First-principles data

Within PBEsol + Boltzmann transport with a constant relaxation time, ScNiSi3 (space group Cmmm) (r2SCAN structure, axes c < a < b) (remark: the same calculation in r2SCAN missed its lab check on Hall coefficients for a constant mean free path; a component's sign depends on the scattering that is assumed; so anisotropic that a polycrystal's value can lie far from the mean) is found to have a weak-field ordinary Hall coefficient at 295 K with the magnetic field along the a axis of -0.522 ×10⁻¹⁰ m³/C, an ordinary Hall effect (OHE) coefficient in a weak b-axis magnetic field at 295 K (negative for electrons) of 2.61 ×10⁻¹⁰ m³/C, a RH (ordinary, B → 0, B ∥ c, T = 295 K, negative if electron-like) of -0.052 ×10⁻¹⁰ m³/C and an ordinary Hall coefficient R0 in the weak-field limit at 295 K, averaged over directions (negative for electron-like carriers) of 0.679 ×10⁻¹⁰ m³/C.
Within r²SCAN, an O atom (bonded to 1 In, 1 Ga and 1 Zn; 2.48 Å from the defect) at an O vacancy holding one H (charge -1; as H on metal; the missing O was bonded to 1 In, 1 Ga and 2 Zn; nearest metals Zn at 1.6 Å, Zn at 1.9 Å, Ga at 2.2 Å, In at 2.6 Å and Ga at 3.0 Å) in a-InGaZnO4 (cooling rate 3 K/ps) (remark: not checked against measurements; a learned potential made the glass; metals trap two of the electrons, and in HSE06 such forms are almost never as stable as charge +1; without the cell's charged background, about 0.2 eV higher per unit of positive charge; with the core hole its sign may differ) is found to have an initial-state contribution to the O 1s binding energy shift from the average over O atoms in the defect-free film of -0.36 eV and an initial-state contribution to the O 1s binding energy shift, referenced to the same atom with no defect present of -0.11 eV.
Within LDA + Kubo-Greenwood on PBEsol geometries, C atoms randomly occupying interstitial sites in cobalt disilicide (space group #225) (12.1 per 100 host sites, initial site from a DFT search, static lattice, directionally averaged) (remark: not checked against measurements; the interstitials may not be on their most stable site; another site could change it twofold or more; the lattice partly rebuilt itself on relaxing; some light atoms bonded to each other; not fully relaxed) is found to have a residual (zero-temperature) resistivity of 140 uOhm cm and a ratio of residual resistivity ρ0 to defect content of 12 μΩ cm per % of sites.
a neutral N atom interacting with a neutral Cl atom in vacuum (lowest-energy electronic solution found, classical scattering integral over the repulsive part of the pair potential, Cl impact on N at rest, energy as E_lab) was studied in scalar-relativistic r2SCAN (remark: not checked against measurements), where its stopping cross section due to elastic nuclear collisions at 353 eV equals 288 eV Å², its stopping cross section due to elastic nuclear collisions at 1059 eV equals 491 eV Å², its stopping cross section due to elastic nuclear collisions at 3531 eV equals 665 eV Å² and its stopping cross section due to elastic nuclear collisions at 10593 eV equals 781 eV Å².
the surface reaction CH2NH_ads → CH2_ads + NH_ads at the Al/Rh-terminated (110) surface of RhAl was studied in harmonic transition-state theory on r2SCAN+rVV10//rev-vdW-DF2 (remark: the same calculation in rev-vdW-DF2 missed its lab check on barriers), where its log10 of the forward rate constant in s⁻¹ at 200 °C equals 3.5, its log10 of the forward rate constant in s⁻¹ at 300 °C equals 5.2, its log10 of the forward rate constant in s⁻¹ at 400 °C equals 6.5, its log10(k_rev/s⁻¹) at 300 °C, per site at unit coverages equals 2.8 and its log10 of the reactive sticking coefficient at 300 °C equals -0.2.
*Ti(NH)I2 + *H → *Ti(NH)I + *HI on the mixed N/Ti-terminated TiN(100) surface was studied in harmonic transition-state theory on optB88-vdW//rev-vdW-DF2 (remark: the same calculation in rev-vdW-DF2 missed its lab check on barriers; only an estimate, as no saddle converged), where its log10 of the forward reaction rate per site in s⁻¹ at unit coverages and 200 °C equals -8.9, its log10 of the forward reaction rate per site in s⁻¹ at unit coverages and 300 °C equals -5.1, its log10 of the forward reaction rate per site in s⁻¹ at unit coverages and 400 °C equals -2.3 and its log10(k_rev/s⁻¹) at 300 °C, per site at unit coverages equals 12.8.
Within r2SCAN+rVV10, a substrate-free SnO2 film (tetragonal rutile, P42/mnm) with (100) orientation and 6 layers of cations (relaxed in-plane lattice parameters, as-cut surface areas, clean surfaces) (remark: not checked against measurements; the k-mesh can miss a band edge) is found to have a depth of the bulk conduction band minimum below the mean vacuum level of the two faces of 6.70 eV.
An In atom (bonded to 6 O; 3.30 Å from the defect) at interstitial H (charge -1; as a hydroxyl; nearest metals Zn at 2.3 Å, Zn at 2.5 Å, In at 2.7 Å, In at 2.9 Å and In at 2.9 Å) in amorphous oxide of In and Zn in the atomic ratio 2:1 was studied in r²SCAN (remark: such values missed their lab check, which had only other elements; a learned potential made the glass; it may ionize in a larger cell; metals trap two of the electrons, and in HSE06 such forms are almost never as stable as charge +1; includes a lasting rearrangement of the glass), where its ¹¹⁵In quadrupolar coupling constant C_Q equals 256 MHz and its η (EFG) equals 0.52.
Within CCSD(T)//ωB97X-D3(BJ), the gas-phase ion-pair process e⁻ + InH(NH2) → InH⁺ + NH2⁻ + e⁻ (remark: not checked against measurements) is found to have a thermodynamic threshold energy at 0 K of 8.92 eV.
Within r2SCAN+rVV10, polar orthorhombic (Pca21) HfO2 with Ba on 3.12% of the cation sites and compensating vacancies on 1.56% of the O sites ((001) film at -3% biaxial strain, one quasi-random Hf31BaO63 cell, uniform polarization reversal with oxygen crossing the cation planes, through Pbcm) (remark: this method missed its lab check; real films switch at far lower fields) is found to have an intrinsic Ec from the steepest slope of the path (forward) of 21.1 MV/cm and an Ec (intrinsic, max. path slope, backward) of 18.8 MV/cm.
Within HSE06 (partly with r2SCAN force constants) + T-matrix and Boltzmann transport, O on P's site in zinc-blende BP (space group F-43m) (neutral, 1 unpaired electron, 1e20 defects/cm³) (remark: the same calculation in r2SCAN missed its lab check; leaves out scattering by the defect's spin or reorientation; from a small supercell, whose images affect the defect strongly) is found to have an average phonon-defect relaxation rate 1/τ at 1.5 THz, force-constant change only of 0.066 ns⁻¹, an average phonon-defect relaxation rate 1/τ at 2 THz, force-constant change only of 0.21 ns⁻¹, an average phonon-defect relaxation rate 1/τ at 3 THz, force-constant change only of 1.2 ns⁻¹, an average phonon-defect relaxation rate 1/τ at 4 THz, force-constant change only of 4.8 ns⁻¹, an average phonon-defect relaxation rate 1/τ at 6 THz, force-constant change only of 53 ns⁻¹ and an average phonon-defect relaxation rate 1/τ at 8 THz, force-constant change only of 80 ns⁻¹.
Within harmonic transition-state theory on RPBE//rev-vdW-DF2, the reaction CCCCC* → CCCC* + C* on Ru/Si-terminated CsCl-type RuSi(110) is found to have a log10 of the forward rate constant in s⁻¹ at 200 °C of -9.2, a log10 of the forward rate constant in s⁻¹ at 300 °C of -5.4 and a log10 of the forward rate constant in s⁻¹ at 400 °C of -2.8.
N-doped amorphous Ga-Zn-O (one N_O, Ga:Zn = 1:5) (O site with d(O–Ga) = 1.82 Å and d(O–Zn) = 1.96, 2.02, 2.38 Å in the defect-free cell) was studied in HSE (remark: a learned potential made the glass; not checked against measurements, and a related check on crystals missed; the RPA puts such levels lower in energy; one site in one model), where its Ec − ε(-1/+1) equals 1.18 eV.
the gas-phase ion-pair formation e⁻ + [InH3]2 → InH3⁺ (as loosely held pieces) + InH3⁻ + e⁻ was studied in CCSD(T)//ωB97X-D3(BJ) (remark: not checked against measurements), where its thermodynamic threshold energy at 0 K equals 10.01 eV.
Within optB88-vdW//rev-vdW-DF2, a molecularly adsorbed ethylbenzene layer on molybdenum (321) (1.67 nm² cell, PhEt: ethylbenzene) (remark: not checked against measurements) is found to have a ΔE_ads per adsorbate (mean, 0.6 nm^-2, negative = exothermic) of -2.43 eV, a ΔE_ads per adsorbate (mean, 1.2 nm^-2, negative = exothermic) of -2.42 eV, a ΔE_ads per adsorbate (mean, 1.8 nm^-2, negative = exothermic) of -2.43 eV and a ΔE_ads per adsorbate (mean, 2.4 nm^-2, negative = exothermic) of -2.03 eV.
Within r2SCAN+rVV10, AlMe3 adsorbed on α-cristobalite SiO2(101) with 4.9 OCH3 per nm² (coverage 0.61 per nm², reacted: split into AlC2H6 (on O) and C2H6 (with CH3 from the surface, unbound), 1 Al-C bond opened) (remark: not checked against measurements; counts from the monomer, though the vapour can be largely dimers; other products may be lower) is found to have a ΔE_ads, reactive, from the gas phase (exothermic < 0) of -3.28 eV.
cleavage of C2H2* into 2 CH* on Si-terminated WSi2(112) in its tetragonal phase was studied in harmonic transition-state theory on optB88-vdW//rev-vdW-DF2 (remark: the same calculation in rev-vdW-DF2 missed its lab check on barriers; the surface itself rearranges), where its log10 of the forward rate constant in s⁻¹ at 200 °C equals 3.6, its log10 of the forward rate constant in s⁻¹ at 300 °C equals 5.3, its log10 of the forward rate constant in s⁻¹ at 400 °C equals 6.5, its log10(k_rev/s⁻¹) at 300 °C, per site at unit coverages equals -1.7 and its log10 of the reactive sticking coefficient at 300 °C equals 0.0.
Within r2SCAN+rVV10 on r2SCAN geometries, interstitial Ru in a-C:H (36 at.% H) (defect charge +2, EF at mid-gap, mean over cells (lowest-energy site in each)) (remark: not checked against measurements; the glass is a bond-switching model) is found to have a dissolution energy relative to bulk Ru of 5.44 eV and a solution energy referenced to the isolated Ru atom of -1.23 eV.
Within RPBE//r2SCAN+rVV10, the removal of one surface atom as SiO(g) on slab of Si0.5Ge0.5(100)-(2×1) with each dimer atom's dangling bond saturated by one Cl and a further 13.1 O atoms adsorbed per nm² (1.23 nm² surface cell) (remark: not checked against measurements; a rebuilt layer, which a real surface needn't reach; an upper bound; one random arrangement of the alloy) is found to have a removal energy at the easiest site found, with any ligands taken from the surface of 4.35 eV.
Within PBEsol at r2SCAN's lattice, the Si-H pair (Si_Hf–H_i) in monoclinic hafnium oxide (charge state +1, C1 symmetry) is found to have a H-O bond distance at the defect site of 1.007 angstrom, a H...O separation between the hydrogen of the defect and the closest acceptor it points towards of 1.694 angstrom and a mean Si–O distance (defect Si to 3 O neighbours) of 1.653 angstrom.
polar orthorhombic (space group No. 29) ZrO2 co-substituted with Y (6.25% of cation sites) and Gd (6.25% of cation sites) plus compensating O-site vacancies (3.12% of O sites) (zero external stress, random alloy modelled by one Zr28Y2Gd2O62 SQS) was studied in HSE (remark: not checked against measurements; a more distorted form of the stress-free polar phase is lower), where its K_VRH equals 200 GPa and its Hill shear modulus, GH equals 90 GPa.
An F atom (in CHF2; bonded to C; one of 2 alike) of reacted CF2 (turned into CHF2 (with H from the slab, on Si)) on (0001) face of SiC (4H polytype) in which every outermost silicon atom carries one hydrogen atom (adsorbed at an areal density of 1.02/nm²) was studied in HSE06 ΔSCF on r2SCAN+rVV10 geometries (remark: other products may be lower), where its F 1s binding energy (referenced to the vacuum level of the adsorbate-free surface, calibrated to one measured line) equals 691.53 eV.
Within r2SCAN+rVV10, H2 adsorbed on a full inhibitor layer of acetic acid (bound by AcOH → C2H3O2* + ½ H2; 7.6 per nm²) on clean (0001) facet of Ru (1.57 nm² supercell) (remark: includes a rearrangement of the surface) is found to have a Δμz of the cell on adsorption, with z along the outward normal and positive meaning positive end outward of 0.00 e Å, a work function change ΔΦ on adsorption of 0.01 eV, a ΔZPE for adsorption of 0.16 eV and an entropy change upon adsorption within the harmonic approximation, T = 250 °C, p = 1 bar of -123 J/(mol K).
An ordered monolayer of the phosphonic acid C11H23O3P (R-PO(OH)2 → RPO3H* + ½ H2, R = undec-10-enyl) on clean Co(0001) single-crystal surface was studied in r2SCAN+rVV10 on rev-vdW-DF2 geometries (remark: this kind of calculation missed its lab check), where its surface density that minimises the energy per adsorbed molecule (3.17, 3.81 and 4.76 compared) equals 3.81 molecules/nm².
Within rev-vdW-DF2, an ordered monolayer of the alkyne C6H10 (Si-H* + R-C≡CH → Si-CH=CHR*, R = butyl) on Si(100)-(2×1), with one H on each dimer atom (3.38 molecules per nm², 2 per cell) (remark: this kind of calculation missed its lab check; such changes were mostly too negative) is found to have a ΔΦ (vacuum level shift, no band bending) of -0.89 eV.
A neutral Bi atom on Si's site in Si(001)-2×1 with H termination (2.36 nm² supercell) was studied in r2SCAN+rVV10, where its mean length of the Bi atom's bonds to the host (in the second atomic layer) equals 2.72 Å, its mean length of the Bi atom's bonds to the host (in the third atomic layer (between the dimer rows)) equals 2.67 Å, its mean length of the Bi atom's bonds to the host (in the third atomic layer (under a dimer row)) equals 2.64 Å, its mean length of the Bi atom's bonds to the host (in the fourth atomic layer (between the dimer rows)) equals 2.67 Å, its mean length of the Bi atom's bonds to the host (in the fourth atomic layer (under a dimer row)) equals 2.62 Å and its mean length of the Bi atom's bonds to the host (in the sixth atomic layer) equals 2.64 Å.
Within ωB97M-V//ωB97X-D3(BJ), the gas-phase ion-pair formation e⁻ + TaCl2Br → TaCl2⁺ + Br⁻ + e⁻ (remark: not checked against measurements; a ground state's spin is unsure) is found to have a thermodynamic threshold energy at 0 K of 8.53 eV.
Within HSE06 on r2SCAN geometries, an O atom (of a hydroxyl; neighbours Zn at 1.94 Å (which has 5 O), In at 2.11 Å (5 O); H at 1.017 Å; 1.02 Å from the defect) at interstitial H (charge +1; as a hydroxyl; nearest metals Zn at 2.3 Å, In at 2.4 Å, Ga at 2.5 Å, Zn at 2.7 Å and In at 3.0 Å) in a-In–Ga–Zn–O with cation ratio In:Ga:Zn = 4:2:3 (remark: such values missed their lab check; a learned potential made the glass; includes a lasting rearrangement of the glass) is found to have a C_Q(¹⁷O) of 4.58 MHz and a η (EFG) of 0.15.
The reaction Ga* + TMEDA(g) → Ga(TMEDA)* (TMEDA = tetramethylethylenediamine) at a top Ga atom (originally bonded to 3 F and 2 O) on fluorinated β-Ga2O3(010) with 11.6×10¹⁴ F/cm² (1.37 nm² surface cell) was studied in rev-vdW-DF2//r2SCAN+rVV10 (remark: not checked against measurements; the surface is metastable, as it has a lower form), where its reaction energy of ligand uptake equals -2.39 eV.
the gas-phase abstraction WH2Cp2 + Cl → WHCp2 + HCl was studied in ωB97X-D3(BJ), where its reaction entropy change ΔS at 298 K and a pressure of 1 bar equals 32.0 J/(mol K) and its zero-point energy correction to the reaction enthalpy equals -8.1 kJ mol⁻¹.
cubic zinc-blende GaN with 41.7% of the cations substituted by Sc (zero external stress, random alloy modelled by one Ga28Sc20N48 SQS) was studied in HSE06 on r2SCAN+rVV10 geometries (remark: not checked against measurements), where its relative energy with respect to the wurtzite phase equals 37.3 meV per formula unit.
Within B2GP-PLYP-D3(BJ)//ωB97X-D3(BJ), gaseous Ti(OiPr)⁻ (triplet, anion of: isopropoxotitanium) (remark: the singlet is spin-contaminated, so the true gap is probably about twice this) is found to have a singlet–triplet splitting ΔEST (singlet minus triplet, no ZPE) of 0.44 eV.